{"compound": "the reaction CH3C(CH2)N* → CH3C(CH)N* + H* on Mo(111)", "method": "harmonic transition-state theory on rev-vdW-DF2", "remark": "this method missed its lab check on barriers", "log10 of the forward rate constant in s⁻¹ (200 °C)": 11.3, "log10 of the forward rate constant in s⁻¹ (300 °C)": 11.6, "log10 of the forward rate constant in s⁻¹ (400 °C)": 11.9, "log10 of the backward rate constant in s⁻¹ (300 °C, per site at unit coverages)": 5.0}
{"compound": "*Mo(CO)4 → *Mo(CO)3 + *CO on the Si-terminated (110) facet of Mo5Si3", "method": "harmonic transition-state theory on rev-vdW-DF2", "remark": "this method missed its lab check on barriers", "log10 of the forward rate constant in s⁻¹ (200 °C)": 11.5, "log10 of the forward rate constant in s⁻¹ (300 °C)": 11.7, "log10 of the forward rate constant in s⁻¹ (400 °C)": 11.9, "log10 of the backward rate constant in s⁻¹ (300 °C, per site at unit coverages)": 7.8}
{"compound": "Ti(NH3)F4(ad) → Ti(NH2)(HF)F3(ad) on TiN(100) (N/Ti-terminated)", "method": "harmonic transition-state theory on RPBE//rev-vdW-DF2", "log10 of the forward rate constant in s⁻¹ (200 °C)": -3.2, "log10 of the forward rate constant in s⁻¹ (300 °C)": -0.4, "log10 of the forward rate constant in s⁻¹ (400 °C)": 1.5, "log10 of the backward rate constant in s⁻¹ (300 °C)": 12.1}
{"compound": "the reaction CH3I* → CH3* + I* on Si-terminated TaSi2(10-12)", "method": "harmonic transition-state theory on r2SCAN+rVV10//rev-vdW-DF2", "remark": "the same calculation in rev-vdW-DF2 missed its lab check on barriers", "log10 of the forward rate constant in s⁻¹ (200 °C)": 5.6, "log10 of the forward rate constant in s⁻¹ (300 °C)": 6.9, "log10 of the forward rate constant in s⁻¹ (400 °C)": 7.8, "log10 of the reaction probability per collision from the gas (300 °C)": -3.1}